| Crystal | Theory | Remark | Calculated Eg(bottom layer) [eV] | Calculated Eg(top layer) [eV] |
|---|---|---|---|---|
| monolayer Mo0.5W0.5Te2 stacked on monolayer PtSeS | HSE06 with r²SCAN's spin-orbit shift | - | 2.111 | 1.286 |
| Mo0.25W0.75Te2 on MoSe2 | HSE06 with r²SCAN's spin-orbit shift | - | 1.795 | 1.223 |
| monolayer GaGeTe stacked on monolayer GaS | HSE06 with r²SCAN's spin-orbit shift | - | 3.297 | 1.585 |
| monolayer MoSTe stacked on monolayer WS2 | HSE06 with r²SCAN's spin-orbit shift | - | 2.044 | 1.490 |
| monolayer PtSe2 stacked on monolayer Sb2Te3 | HSE06 with r²SCAN's spin-orbit shift | - | 0.718 | 1.741 |
| monolayer BiOBr stacked on monolayer MgAl2Se4 | HSE06 with r²SCAN's spin-orbit shift | - | 2.101 | 3.083 |
| BiI3 on In2Se3-down | HSE06 with r²SCAN's spin-orbit shift | - | 1.504 | 2.164 |
| Mo0.25W0.75Te2 on WTeSe | HSE06 with r²SCAN's spin-orbit shift | - | 1.493 | 1.223 |
| monolayer GaSe stacked on monolayer PbFI | HSE06 with r²SCAN's spin-orbit shift | - | 2.774 | 2.983 |
| MoSi2N4 on In2Se3-oct | HSE06 with r²SCAN's spin-orbit shift | - | 1.504 | 2.396 |
| SnS2 on ZrSSe | HSE06 with r²SCAN's spin-orbit shift | - | 1.376 | 2.457 |
| WSi2N4 on Mo0.25W0.75Se2 | HSE06 with r²SCAN's spin-orbit shift | - | 1.741 | 2.730 |
| monolayer InSe stacked on monolayer WSTe | HSE06 with r²SCAN's spin-orbit shift | - | 1.649 | 2.388 |
| monolayer WTeSe stacked on monolayer Mo0.5W0.5Te2 | HSE06 with r²SCAN's spin-orbit shift | - | 1.286 | 1.493 |
| monolayer Mo0.5W0.5Te2 stacked on monolayer PtSeTe | HSE06 with r²SCAN's spin-orbit shift | - | 1.131 | 1.286 |
| monolayer HfSeS stacked on monolayer ZrSSe | HSE06 with r²SCAN's spin-orbit shift | - | 1.376 | 1.411 |
| HfS3 on WSi2N4 | HSE06 with r²SCAN's spin-orbit shift | - | 2.730 | 1.937 |
| monolayer MoO3 stacked on monolayer MgAl2S4 | HSE06 with r²SCAN's spin-orbit shift | unreliable, as it has next to no gap | 3.018 | 3.037 |
| monolayer WSi2N4 stacked on monolayer SbI3 | HSE06 with r²SCAN's spin-orbit shift | - | 2.416 | 2.730 |
| MoSeTe on WSe2 | HSE06 with r²SCAN's spin-orbit shift | - | 1.720 | 1.592 |
| monolayer PtSeTe stacked on monolayer PtSSe | HSE06 with r²SCAN's spin-orbit shift | - | 2.111 | 1.131 |
| monolayer In2Se3-tet stacked on monolayer WTe2 | HSE06 with r²SCAN's spin-orbit shift | - | 1.139 | 1.504 |
| Mo0.25W0.75Te2 on HfSSe | HSE06 with r²SCAN's spin-orbit shift | unreliable, as it has next to no gap | 1.411 | 1.223 |
| monolayer GeSe stacked on monolayer SnSb2Te4 | HSE06 with r²SCAN's spin-orbit shift | - | 0.585 | 1.819 |
| WSi2N4 on SnSe | HSE06 with r²SCAN's spin-orbit shift | - | 1.510 | 2.730 |
| WSeTe on CdPSe3 | HSE06 with r²SCAN's spin-orbit shift | - | 2.368 | 1.493 |
| monolayer HgI2 stacked on monolayer ZrS3 | HSE06 with r²SCAN's spin-orbit shift | - | 2.013 | 2.560 |
| monolayer PdS2 stacked on monolayer WSSe | HSE06 with r²SCAN's spin-orbit shift | - | 1.904 | 2.214 |
| monolayer WSi2N4 stacked on monolayer ZrNCl | HSE06 with r²SCAN's spin-orbit shift | - | 2.881 | 2.730 |
| monolayer Mo0.75W0.25S2 stacked on monolayer WSSe | HSE06 with r²SCAN's spin-orbit shift | - | 1.904 | 2.064 |
| monolayer PtTeSe stacked on monolayer WTeS | HSE06 with r²SCAN's spin-orbit shift | - | 1.649 | 1.131 |
| monolayer HgI2 stacked on monolayer MoS2 | HSE06 with r²SCAN's spin-orbit shift | - | 2.074 | 2.560 |